Computed values

Within r²SCAN+rVV10 with HSE06 band edges, Ibam SiS2(010) on Fm-3m PbS(100) is found to have a valence band lineup (SiS2 measured from PbS) of -2.57 eV and a conduction band lineup (SiS2 measured from PbS) of 0.867 eV. the Ag (111)–1L-GeSe interface was studied in r²SCAN+rVV10 with HSE06 band edges (remark: this method failed a lab check: a barrier's change between two contacts, against spectra), where its electron injection barrier equals 0.836 eV and its hole injection barrier equals 1.03 eV. Within r²SCAN+rVV10 with HSE06 band edges, trigonal Si3N4 (10-10) contacted by rock-salt NbN (100) (remark: this method failed a lab check: a barrier's change between two metals on one substrate) is found to have an electron injection barrier of 3.03 eV and a hole injection barrier of 3.11 eV. Within HSE06 + spin-orbit coupling, an InAlAs (In fraction 0.5)/InP heterostructure (substrate: InP(001)) is found to have a conduction band lineup (InP measured from In0.5Al0.5As) of -0.222 eV, a valence band lineup (In0.5Al0.5As measured from InP) of 0.177 eV, a calculated band gap of In0.5Al0.5As of 1.43 eV and a calculated band gap of InP of 1.38 eV. Within r²SCAN+rVV10 with HSE06 band edges, a Nd2O2Te (101)/trigonal La2O3 (01-11) junction (remark: 4f levels left out) is found to have a valence band lineup (Nd2O2Te measured from La2O3) of 2.78 eV and a conduction band lineup (Nd2O2Te measured from La2O3) of -0.325 eV. a ZrGeO4 (103)/RuAl2 (111) stack was studied in r²SCAN+rVV10, where its W_sep equals 3.24 J/m2, its minimum atom–atom distance between film and substrate equals 1.82 Å and its dipole-induced potential shift at the interface equals 0.884 eV. a MgWO4 (11-1)/hexagonal CdSe (10-10) junction was studied in r²SCAN+rVV10 with HSE06 band edges, where its valence band lineup (MgWO4 measured from CdSe) equals -2.66 eV and its conduction band lineup (MgWO4 measured from CdSe) equals 0.694 eV. Within r²SCAN+rVV10, a SiSe2 (110)/cubic LaAlO3 (110) stack is found to have a W_sep of 0.339 J/m2, a minimum atom–atom distance between film and substrate of 3.02 Å and a dipole-induced potential shift at the interface of -0.502 eV. KAuO2 (010) contacted by Al (100) was studied in r²SCAN+rVV10 with HSE06 band edges (remark: this method failed a lab check: a barrier's change between two metals on one substrate), where its electron injection barrier equals 1.96 eV and its hole injection barrier equals 0.944 eV. SrFI on InSe was studied in r²SCAN+rVV10, where its adhesion energy equals 9.64 meV Å⁻², its vertical distance between the layers equals 3.68 Å and its interface dipole (ID) equals -0.0682 eV. Within r²SCAN+rVV10 with HSE06 band edges, a LaOBr (001)/KYS2 (0001) junction, fit 2 is found to have a valence band lineup (LaOBr measured from KYS2) of -4.29 eV and a conduction band lineup (LaOBr measured from KYS2) of -2.52 eV. an Au (111)/XeIF7 (001) stack, fit 2 was studied in r²SCAN+rVV10 (remark: this method failed a lab check: work of separation), where its W_sep equals 0.134 J/m2. R-3c AlF3(10-14) on P-4m2 InGaAs2(112) [zincblende (110)] was studied in r²SCAN+rVV10, where its W_sep equals 0.682 J/m2, its minimum atom–atom distance between film and substrate equals 2.03 Å and its dipole-induced potential shift at the interface equals 1.59 eV. Within r²SCAN+rVV10, Fm-3m Pt(110) on Pm-3n Mo3Ga(110) is found to have a W_sep of 6.28 J/m2, a minimum atom–atom distance between film and substrate of 2.56 Å and a contact potential difference of 1.43 eV. an YN (100)/Cu2ZnSnS4 (001) stack was studied in r²SCAN+rVV10, where its minimum atom–atom distance between film and substrate equals 1.98 Å. an AgCl (100)/SrSnO3 (010) junction was studied in r²SCAN+rVV10 with HSE06 band edges, where its valence band lineup (AgCl measured from SrSnO3) equals 1.14 eV and its conduction band lineup (AgCl measured from SrSnO3) equals -0.0790 eV. a Sb2Te (0001)/Ba2ZnBi2 (010) stack was studied in r²SCAN+rVV10, where its minimum atom–atom distance between film and substrate equals 3.49 Å and its dipole-induced potential shift at the interface equals 1.20 eV. Within r²SCAN, Sn2InCo3 (space group P6/mmm, no. 191) is found to have a cell volume per atom of 17.2 A^3/atom. Within a dielectric-dependent hybrid + spin-orbit coupling, a β-(Al0.125Ga0.875)2O3/β-Al0.75In0.25GaO3 heterostructure (substrate: β-(Al0.125Ga0.875)2O3(−201)) (remark: this method failed a lab check: barrier for holes) is found to have a valence band lineup (β-(Al0.125Ga0.875)2O3 measured from β-Al0.75In0.25GaO3) of -0.0737 eV. Within r²SCAN+rVV10, a PrCd (110)/Ca3VN3 (001) stack is found to have a minimum atom–atom distance between film and substrate of 2.50 Å and a dipole-induced potential shift at the interface of 0.687 eV. In experiments on LiGeTe2 (triclinic), the density is 4.9 g/cm³ (X-ray density). LiGeTe2 (space group P-1, no. 2) was studied in r²SCAN, where its ρ equals 4.74 g/cc, its energy relative to competing phases equals -14 meV atom⁻¹ and its cohesive energy (E_coh) equals 3.00 eV atom⁻¹. Within r²SCAN+rVV10, a TaNi2 (112)/Ru (0001) stack, fit 3 is found to have a W_sep of 4.99 J/m2, a minimum atom–atom distance between film and substrate of 2.36 Å and a contact potential difference of -0.605 eV. a Pt2Te3 (0001)/Dy2O3 (110) stack was studied in r²SCAN+rVV10 (remark: this method failed a lab check: work of separation), where its W_sep equals 0.483 J/m2. an InN (10-10)/TaVO5 (100) stack was studied in r²SCAN+rVV10, where its W_sep equals 0.468 J/m2, its minimum atom–atom distance between film and substrate equals 2.17 Å and its dipole-induced potential shift at the interface equals -0.737 eV.